## Mg4Mn9O13 (R3m)
r²SCAN+U results
electrons per atom (filled shells, Mn 3d): 5.2
band centre from the valence band top (filled shells, Mn 3d): -2.56 eV
electrons per atom (filled shells, O 2p): 5.3
band centre from the valence band top (filled shells, O 2p): -3.69 eV

## Bi(HSO4)3 (P63)
r2SCAN results
electrons per atom (filled shells, S 3p): 1.3
band centre from the valence band top (filled shells, S 3p): -6.30 eV
electrons per atom (filled shells, O 2p): 4.9
band centre from the valence band top (filled shells, O 2p): -3.06 eV

## Li3Cr2(PO4)2F2 (P-1)
r²SCAN+U results
electrons per atom (filled shells, Cr 3d): 4.2
band centre from the valence band top (filled shells, Cr 3d): -3.20 eV
electrons per atom (filled shells, P 3p): 1.1
band centre from the valence band top (filled shells, P 3p): -7.89 eV
electrons per atom (filled shells, O 2p): 5.1
band centre from the valence band top (filled shells, O 2p): -5.62 eV

## VNi₂Rh₆ (C2/m, no. 12)
r2SCAN results
electrons per atom (filled shells, V 3d): 3.8
band centre from the Fermi level (filled shells, V 3d): -2.37 eV
electrons per atom (filled shells, Ni 3d): 8.7
band centre from the Fermi level (filled shells, Ni 3d): -2.00 eV
electrons per atom (filled shells, Rh 4d): 8.2
band centre from the Fermi level (filled shells, Rh 4d): -3.06 eV

## La₂RuZn₆ (C2/m, no. 12)
r2SCAN results
electrons per atom (filled shells, Zn 3d): 10
band centre from the Fermi level (filled shells, Zn 3d): -7.36 eV

## ScRuIr₂B (P4/mmm, no. 123)
r2SCAN results
electrons per atom (filled shells, B 2p): 2.6
band centre from the Fermi level (filled shells, B 2p): -5.28 eV

## CsAuSiH₆ (P1, no. 1)
r2SCAN results
electrons per atom (filled shells, H 1s): 1.2
band centre from the valence band top (filled shells, H 1s): -2.89 eV

## La₂MnO₆ (C2/c, no. 15)
r²SCAN+U results
electrons per atom (filled shells, La 5d): 1.1
band centre from the valence band top (filled shells, La 5d): -2.27 eV
electrons per atom (filled shells, La 4f): 0.2
band centre from the valence band top (filled shells, La 4f): -1.39 eV
electrons per atom (filled shells, Mn 3d): 4.8
band centre from the valence band top (filled shells, Mn 3d): -5.08 eV

## PdGeAs₄ (P2₁/c, no. 14)
r2SCAN results
electrons per atom (filled shells, Pd 4d): 9.0
band centre from the Fermi level (filled shells, Pd 4d): -4.16 eV
electrons per atom (filled shells, Ge 4s): 1.4
band centre from the Fermi level (filled shells, Ge 4s): -8.93 eV
electrons per atom (filled shells, Ge 4p): 2.5
electrons per atom (filled shells, As 4s): 1.7

## Pb₁₀O₄(BO₃)₃I₃ (Cc, no. 9)
r2SCAN results
electrons per atom (filled shells, Pb 6s): 1.8
band centre from the valence band top (filled shells, Pb 6s): -5.78 eV
electrons per atom (filled shells, Pb 6p): 1.1
band centre from the valence band top (filled shells, Pb 6p): -2.69 eV
electrons per atom (filled shells, B 2p): 1.0
band centre from the valence band top (filled shells, B 2p): -4.65 eV

## C₂₈H₁₈N₄O₄S₄ (P-1, no. 2)
r²SCAN+rVV10 results
electrons per atom (filled shells, C 2p): 2.5
band centre from the valence band top (filled shells, C 2p): -6.81 eV
electrons per atom (filled shells, H 1s): 0.6
band centre from the valence band top (filled shells, H 1s): -7.45 eV
electrons per atom (filled shells, O 2p): 4.1
band centre from the valence band top (filled shells, O 2p): -6.47 eV

## Zr₂WRu₅B₂ (P4/mbm, no. 127)
r2SCAN results
electrons per atom (filled shells, Zr 4d): 2.9
band centre from the Fermi level (filled shells, Zr 4d): -3.01 eV
electrons per atom (filled shells, W 5d): 4.6
band centre from the Fermi level (filled shells, W 5d): -3.69 eV
electrons per atom (filled shells, Ru 4d): 7.2
band centre from the Fermi level (filled shells, Ru 4d): -3.20 eV

## Pd₁₂Sn₃Bi (P4/mmm, no. 123)
r2SCAN results
electrons per atom (filled shells, Pd 4d): 9.4
band centre from the Fermi level (filled shells, Pd 4d): -3.04 eV
electrons per atom (filled shells, Sn 5s): 1.4
band centre from the Fermi level (filled shells, Sn 5s): -7.88 eV
electrons per atom (filled shells, Sn 5p): 2.4
band centre from the Fermi level (filled shells, Sn 5p): -4.55 eV

## Y₂Pd₃Ge₄ (Cmce, no. 64)
r2SCAN results
electrons per atom (filled shells, Y 4d): 2.2
band centre from the Fermi level (filled shells, Y 4d): -2.68 eV
electrons per atom (filled shells, Pd 4d): 9.2
band centre from the Fermi level (filled shells, Pd 4d): -3.77 eV
electrons per atom (filled shells, Ge 4s): 1.4
band centre from the Fermi level (filled shells, Ge 4s): -8.88 eV

## PaUSbN₂ (I4mm, no. 107)
r2SCAN results
electrons per atom (filled shells, Pa 6d): 2.1
band centre from the Fermi level (filled shells, Pa 6d): -4.18 eV
electrons per atom (filled shells, Pa 5f): 1.6
band centre from the Fermi level (filled shells, Pa 5f): -2.38 eV
electrons per atom (filled shells, U 6d): 1.9
band centre from the Fermi level (filled shells, U 6d): -3.97 eV

## LaFeNiSi₂ (I-4m2, no. 119)
r2SCAN results
electrons per atom (filled shells, La 5d): 2.4
band centre from the Fermi level (filled shells, La 5d): -2.76 eV
electrons per atom (filled shells, La 4f): 0.2
band centre from the Fermi level (filled shells, La 4f): -2.00 eV
electrons per atom (filled shells, Fe 3d): 6.8
band centre from the Fermi level (filled shells, Fe 3d): -2.25 eV